{"formula": "C1 V1", "sg": "Fm-3m", "case": "V_C–O complex", "xc": "r²SCAN+rVV10 on rescaled r²SCAN geometries", "remark": "not checked against measurements; run without spin, though r2SCAN would give the crystal moments", "log10 of the vacancy concentration per host atom required to trap 50% of the O at 100 °C": -42.8, "log10 of the vacancy concentration per host atom required to trap 50% of the O at 400 °C": -23.4, "log10 of the vacancy concentration per host atom required to trap 50% of the O at 800 °C": -14.5}